First-principles data

An antimony dopant on a selenium site in Pb8SSe3Te4 [R-3m, no. 166] (1 in 6) was studied in r2SCAN meta-GGA, where its calculated widest gap in the density of states around EF equals 0.560 eV and its calculated energy of the lowest unoccupied state relative to the highest occupied state equals 0.000 eV.
Within DFT (PBEsol), the (1 0 0) facet of matlockite-type BaFI (9.2 Å film) is found to have a surface energy γ of 0.36 J/m^2.
Within r2SCAN meta-GGA, a neutral C vacancy in Hf2CSn [R-3m] (28-atom cell, from the pure elements) is found to have a formation enthalpy of 3.32 eV.
The (0 1 0) facet of Al3Au2Hf2IrZr [Amm2, no. 38] (5.8 Å film) was studied in WC, where its work function φ equals 3.61 eV.
Within PBEsol+DMFT, an iridium dopant on a cobalt site (next to 4 Mn and 8 Ni) in Co2FeMnNi4 [P4/mmm, no. 123] (1 in 8) is found to have a maximum dynamically screened moment of a d shell in the paramagnetic state of 3.089 μ_B and a highest instantaneous on-site magnetic moment of the d electrons of 3.372 μ_B.
Within LDA+SOC, the (0 0 1) facet of C2UW [Pnma, no. 62] (16.5 Å film) is found to have a work function φ of 5.06 eV.
Within DFT (PBEsol), AgPdSc2 [Fm-3m, no. 225] is found to have a lowest ω_opt(Γ) (< 0 if imaginary) of 65.52 cm^-1.
The (0 1 0) facet of AgAl3 [Pmmn, no. 59] (4.0 Å film) was studied in EAM (force field), where its surface energy γ equals 1.02 J/m^2.
Hf2S3Se [P3m1, no. 156] was studied in r2SCAN+D3(BJ), where its calculated widest gap in the density of states around EF equals 0.927 eV and its calculated energy of the lowest unoccupied state relative to the highest occupied state equals 0.927 eV.
The (0 1 0) facet of AlAs2Ga2P [Imm2, no. 44] (11.9 Å film) was studied in DFT (PBEsol), where its surface energy γ equals 0.67 J/m^2.
Within HSE06+D3(BJ), a freestanding sheet of diantimony triselenide [P21/c, no. 14] (1 layer) is found to have an electron affinity of 3.63 eV. Measurements on Sb2Se3 (Pnma) find an electron affinity of 4.15 eV.
A neutral antimony antisite on the indium site (4-fold site) in AgIn4SbSe8 [R3m, no. 160] (28-atom cell, from the pure elements) was studied in r2SCAN+SOC (remark: doubtful: it includes the strain energy of another functional's geometry), where its formation enthalpy equals 1.47 eV.
Ti6Sn2O [Fm-3m] was studied in HSE06 hybrid DFT, where its D(E) averaged from about 0.2 eV below to about 0.2 eV above EF equals 1.052 states/eV per atom.
Within MACE-MPA-0 (machine-learned potential), AlGa5Mg6 [Immm, no. 71] is found to have a Hill shear modulus of 18.47 GPa, a VRH Young's modulus of 48.58 GPa, a νH of 0.315, a polycrystalline longitudinal elastic wave velocity vl of 4.282 km s⁻¹, a shear sound speed (polycrystalline) of 2.226 km s⁻¹ and an elastic Debye temperature θD of 276.2 K.
Within BEEF-vdW, the (1 0 0) facet of Hf5N4 [I4/m, no. 87] (14.2 Å film) (remark: doubtful: it includes the strain energy of another functional's geometry) is found to have a surface energy γ of 2.20 J/m^2.
A (0001)-cut slab of Li2NiO2 (about 10 Å thick, with Cu for the outermost Li) was studied in DFT (PBEsol), where its D(E) averaged from about 0.2 eV below to about 0.2 eV above EF equals 0.263 states/eV per atom, its spin polarization near EF equals 46.12 % and its maximum atom-resolved spin moment equals 1.409 μ_B.
Within r2SCAN meta-GGA, the (010) surface of Pt6Ni5P [Immm] (10.4 Å film) is found to have an avg. NN distance rNN of 2.427 Å, a film thickness (nucleus to nucleus) of 9.463 Å and a minimum atomic pair distance r_min of 2.309 Å.
The (001) surface of Sr5Ga2 [C2/c] (12.1 Å film) was studied in DFT-LDA, where its D(E) averaged from about 0.2 eV below to about 0.2 eV above EF equals 1.094 states/eV per atom.
A neutral rubidium monovacancy in As3RbZn4 [P4/mmm, no. 123] (32-atom cell) was studied in r2SCAN meta-GGA (remark: doubtful: the result may have an error that comes from the set-up or the analysis), where its mean radial displacement of the defect's first coordination shell (positive outward) equals -0.008 Å.
The (11-20) facet of OSrTeZn [P63mc, no. 186] (8.3 Å film) was studied in DFT (PBEsol), where its calculated band gap equals 2.54 eV.
Cs5CuSb2 [R-3m] was studied in DFT (PBEsol), where its electron effective mass equals 0.20 m_0.
Within WC, a neutral Co-on-Ge antisite in SrCo2GeN [Cmcm] (30-atom cell) (remark: doubtful) is found to have a D(E) averaged from about 0.4 eV below to about 0.4 eV above EF of 0.702 states/eV per atom, a spin polarization near EF of -1.23 %, a M_tot per cell of 4.021 μ_B and a maximum atom-resolved spin moment of 1.817 μ_B.
RuZr5 [P4/mmm, no. 123] was studied in DFT (PBEsol), where its D(E) averaged from about 0.2 eV below to about 0.2 eV above EF equals 1.019 states/eV per atom, its Hill shear modulus equals 49.85 GPa, its VRH Young's modulus equals 130.9 GPa, its elastic stiffness coefficient c11 equals 212.8 GPa, its elastic stiffness coefficient c12 equals 72.86 GPa and its elastic stiffness coefficient c13 equals 87.38 GPa.
Within HISS, a zirconium dopant on a niobium site (site 2 of 2) in Nb2PtS8Ti [P3m1, no. 156] (1 in 8) is found to have a D(E) averaged from about 0.4 eV below to about 0.4 eV above EF of 0.238 states/eV per atom.